Simulation summary

With hybrid DFT (HSE06), we obtain for an As monovacancy near the interface of HfO2-capped, In-terminated InAs(001) (InAs side of interface 1 (upper cation-terminated (001) face, against HfO2), 8.1 Å deep, coordinated by 4 In) (remark: one site in one model; one charge is only metastable; includes a wider rearrangement of the stack; not converged with the cell's size; this method missed its lab check; includes rebonding) a mass-weighted structural difference between the equilibrium geometries in charge states -1 and -3 of 21.0 amu^½ Å.

With rev-vdW-DF2//r²SCAN+rVV10, we obtain for the etch reaction SnF4(s) + Hdmae(g) → SnF3(dmae)(g) + HF(g) (dmae = 2-dimethylaminoethoxide) of solid SnF4 in I4/mmm (remark: only r2SCAN+rVV10 has a lab check's verdict) a net reaction energy per atom removed of 0.69 eV.

With DFT (r2SCAN), we obtain for an O atom (bonded to 3 In at 2.13 to 2.26 Å) in amorphous In2O3 (defect-free, quenched sample 5) (remark: such values missed their lab check; a learned potential made the glass; the sign means little, as η is near 1) an electric quadrupole coupling constant C_Q of the O-17 nucleus of 2.96 MHz and a ηQ of 0.95.

With DFT (r2SCAN), we obtain for an O atom (neighbours Ga at 1.84 Å (which has 4 O), Ga at 1.85 Å (4 O), Ga at 2.11 Å (6 O); 3.77 Å from the defect) at an O vacancy (charge +2; the missing O was bonded to 3 Ga; nearest metals Ga at 1.6 Å, Ga at 2.5 Å, Ga at 2.7 Å, Ga at 3.2 Å and Ga at 3.3 Å) in amorphous Ga2O3 (remark: such values missed their lab check; a learned potential made the glass) an electric quadrupole coupling constant C_Q of the O-17 nucleus of 5.60 MHz and a ηQ of 0.51.

With DFT (r2SCAN), we obtain for Au on Ta's site in amorphous Ta4N (mean over sites) (remark: not checked against measurements; a learned potential made the glass; sites were chosen for an easy hop of the host's atom) an Em (hop into adjacent Ta vacancy) of 0.90 eV.

Calculations on the gas-phase oxidative addition Ru(CH2CHCH2)2 + CH3OH → RuH(CH2CHCH2)2(CH3O) with ωB97X-D3(BJ) yield a Hirshfeld partial charge on the Ru atom of the first reactant of 0.36 e, a reacting O-H bond distance in reactant 2 of 0.96 Å, a second-reactant Mayer bond order for the O–H bond that undergoes reaction of 0.98 and an oxygen partial charge in reactant 2 (Hirshfeld scheme) of -0.26 e.

With r²SCAN with half a core hole, we obtain for an O atom (neighbours Zn at 1.97 Å (which has 4 O), Zn at 2.01 Å (4 O), In at 2.10 Å (5 O), In at 2.34 Å (6 O)) in amorphous In-Zn-O with In:Zn = 1:3 (defect-free quenched configuration #5, spectral broadening 1 eV, measured ZnO peak used as the energy calibration standard) (remark: not checked against measurements; a learned potential made the glass) an O K-edge absorption cross section at the 1st of 2 peaks of 1.11 Mb and a maximum cross-section σ_max of O K-edge absorption peak 2 of 2 of 0.81 Mb.

Calculations on interstitial phosphorus beneath the stepped Ir(211) surface (1.4 P atoms/nm², lowest-energy site 2.15–4.3 Å below the surface) with rev-vdW-DF2 (remark: metastable, as a structure with a displaced host atom lies over 1 eV lower) yield a maximum host-atom displacement of 0.49 Å and a host deformation energy of 3.26 eV.

Calculations on gaseous Ti(OtBu)4 (name: tetrakis(tert-butoxo)titanium) with ωB97M-V without VV10//ωB97X-D3(BJ) yield a dipole moment μ of 1.52 D.

With PBEsol at r²SCAN's lattice, we obtain for S_Zn in zinc-blende ZnS in F-43m (charge +2, Cs symmetry, local vibrational mode: the 3rd highest of 3 found about its light atoms, mostly of atoms other than the defect's S, in a phonon gap) (remark: its lab check passed, but had no case like this; the structure may be metastable in r2SCAN; the ground state's spin is unsure; the defect has a further local mode, which wasn't calculated) a harmonic mode frequency ω (64-site supercell, Brillouin zone sampled at one point) of 235 1/cm.

Calculations on interstitial Fe diffusion in hexagonal AlNTi2 in P6_3/mmc with PBEsol on r²SCAN geometries yield a transition-state iron magnetic moment of 1.20 μB.

With optB88-vdW//rev-vdW-DF2, we obtain for SiHI2* → SiHI* + I* on a RuSi(110) slab (CsCl type, Ru/Si-terminated) with a preadsorbed Si coverage of 14.4 nm⁻² (surface cell area 0.97 nm²) (remark: the same calculation in rev-vdW-DF2 missed its lab check on clean surfaces' barriers) a forward activation barrier from the adsorbed reactant of 0.40 eV and a ΔΔE_TS (covered − clean, each vs. gas phase) of 1.04 eV.

Calculations on the surface step Al(N(CH3)2)* + H* → Al* + HN(CH3)2* on the Al-terminated NiAl(100) surface with r²SCAN+rVV10//rev-vdW-DF2 (remark: the same calculation in rev-vdW-DF2 missed its lab check; the saddle is only one stage's, and another may be higher; DFT didn't follow the whole path) yield a ΔE‡ from the separately adsorbed reactants of 1.51 eV.

Calculations on the V_O–Na_Mg center in MgO (magnesium oxide) (charge 0, spin 1/2, about C4v symmetry, nucleus: O with 6 Mg at 2.09 to 2.11 Å, 4.66 Å from the atom with the most spin, mean of 4 alike) with DD-PBE0 on HSE06 geometries yield an isotropic hyperfine interaction with the oxygen-17 nucleus of -1.12 MHz, a ¹⁷O anisotropic HFCC A_aniso (A∥ = A_iso + 2A_aniso) of -0.14 MHz, a CQ(¹⁷O) of -0.04 MHz and a spin density integrated over the atom's Voronoi cell of 0.001 electrons.

With r²SCAN+rVV10, we obtain for the etch step (*N)SiF3 + HCl(g) → *NH + SiClF3(g) (HCl breaking the last Si-N back bond; once the site has reacted with 2 HF) on amorphous Si3N4 slab bearing 4.3 NH2 and 4.3 NH per square nanometer of surface (Si site with initial Si-F bond lengths of 1.57, 1.58 and 1.59 Å and Si-N of 1.68 Å, cleavage of the 1.68 Å bond, 1.16 nm² surface cell) (remark: not checked against measurements; a proton is already shared or passed in the adsorbed state; one patch of a glass that a learned potential made; one site of one small amorphous model; the reference surface relaxed to a lower form; the surface is metastable, as it has a lower form) an energy change on adsorption of the intact reactant (negative if bound) of -1.10 eV.

Calculations on the band of the Hf-N stretch of N bonded to two C and Hf (one mode per cell) at the reacting site after the step (O)2Hf(NEtMe)2* + H2O → (O)2Hf(NEtMe)(OH)* + HNEtMe (earlier: Hf(NEtMe)4 binds at O-H and loses NEtMe as HNEtMe, then the grafted group loses NEtMe as HNEtMe to another O-H) on amorphous SiO2 with 4.1 OH/nm² (cell area 1.5 nm²) with rev-vdW-DF2 (remark: such values missed their lab check in r2SCAN+rVV10; one small patch, and a learned potential made the glass; the product may have lower forms; less sure, as it couples to atoms that were held) yield a band position (harmonic approximation) of 565 1/cm.

With r²SCAN+rVV10, we obtain for a Sn atom (in I3Sn; bonded to 3 I, and to 2 O of the surface) of the adsorbed product of the step O-H* + SnI4 → O-SnI3* + HI on hydroxylated wurtzite ZnO(0001) (5.6 bridging OH/nm²) (coverage 0.92 × 10¹⁴ cm⁻²) (remark: the slab has an unscreened polarization field; the product may have lower forms) a d_min(Sn–I) of 2.69 Å, a longest Sn–I bond length of 3.05 Å, a minimum Sn–O bond distance to the substrate of 1.90 Å, a length of the longest bond from tin to surface oxygen of 2.06 Å and a Δz above the uppermost heavy atom of the adsorbate-free surface of 1.6 Å.

Calculations on a single Ag adatom at a densely packed step edge of Nb(110) with transition-state theory on RPBE with PBEsol's prefactor (remark: the same calculation in r2SCAN+rVV10 missed its lab check on barriers; the slab's magnetism may be an artefact) yield a hopping rate per path for step descent at 25 °C of 680000 s⁻¹, a hopping rate per path for step descent at 100 °C of 1.2e+07 s⁻¹, a hopping rate per path for step descent at 250 °C of 3.3e+08 s⁻¹ and a hopping rate per path for step descent at 400 °C of 2e+09 s⁻¹.

Calculations on an ordered monolayer of the alkyne C12H5F17 (R-C≡CH → RCC* + ½ H2, R = 1H,1H,2H,2H-perfluorodecyl) on Ni(111) (clean surface) (grafting density 2.4 molecules/nm², 1 per simulation cell) with BEEF-vdW on rev-vdW-DF2 geometries (remark: not checked against measurements) yield a reaction energy per molecule relative to the uncoated surface and gas-phase molecules (negative = favorable) of -1.99 eV and a substrate workfunction (WF) before SAM deposition of 5.27 eV.

Calculations on an O atom (bonded to 2 In, 1 Ga and 1 Zn at 1.85 to 2.41 Å) in In-Ga-Zn oxide (amorphous, 2:1:3 metal atomic ratio) (melt-quench model no. 4, without defects) with DFT (r2SCAN) (remark: such values missed their lab check; a learned potential made the glass) yield an electric quadrupole coupling constant C_Q of the O-17 nucleus of 2.64 MHz and a ηQ of 0.68.

Calculations on a C atom (in C5H5; bonded to H and 2 C, and to Rh of the surface; one of 5 alike) of reacted RuCp2 (split into C5H5Ru (on Rh) and C5H5 (on Rh)) on bare Rh(111) (coverage 1.01 per nm²) with r²SCAN ΔSCF on r²SCAN+rVV10 geometries (remark: its lab check passed, but had no case like this; other products may be lower) yield a C 1s binding energy (referenced to the Fermi level, calibrated to one measured line) of 284.18 eV.

With DFT (r2SCAN), we obtain for a suspended 1.36 nm diameter [100]-oriented nanowire of orthorhombic TiSi2 (titanium disilicide) in Cmcm (36-atom Ti12Si24 repeat unit) (remark: not checked against measurements; magnetic here, unlike the bulk, perhaps spuriously) an E − E_bulk per atom at 0 K of 0.488 eV per atom and an energy relative to bulk, normalised to the nominal surface area (T = 0 K) of 1.87 J/m².

With LAK ΔSCF on r²SCAN geometries, we obtain for an O atom (of a hydroxyl; neighbours In at 2.12 Å (which has 6 O), In at 2.12 Å (6 O); H at 0.966 Å; 0.97 Å from the defect) at interstitial H (charge +1; as a hydroxyl; nearest metals In at 2.5 Å, In at 2.5 Å, Ga at 2.5 Å, Ga at 2.5 Å and In at 2.9 Å) in In-Ga-Zn oxide (amorphous, 2:1:1 metal atomic ratio) (remark: a learned potential made the glass; without the cell's charged background, about 0.2 eV higher per unit of positive charge) an O 1s core-level binding energy shift relative to the O average in the defect-free film of 1.85 eV.

Calculations on the reaction HCl(g) → HCl(surface, split or whole) on Cu2O(111) slab with 14.5 HCl per nm² adsorbed on its originally bare surface (1.24 nm² surface cell) with (RPA+rSE)@PBEsol//r²SCAN+rVV10 (remark: not checked against measurements; a rebuilt layer, which a real surface needn't reach) yield an average ΔE of reaction over the coverage range from zero to the present coverage of -1.23 eV.